According to r2SCAN+rVV10, harmonic, Ca2SbI (space group R-3m) has a maximum phonon frequency (r2SCAN) of 226 cm⁻¹, a softest unstable phonon frequency calculated with the r2SCAN functional (negative, or 0 if there is none) of 0 cm⁻¹, a frequency of the lowest-lying optic mode at the Brillouin-zone centre (r²SCAN, imaginary taken as negative) of 54 cm⁻¹, an average vibrational frequency of Sb (r2SCAN) of 104 cm⁻¹, a one-dimensional root-mean-square displacement of antimony at 0 K from r2SCAN of 0.042 Å and an antimony mean force constant ⟨F⟩ calculated with r2SCAN of 100 N/m.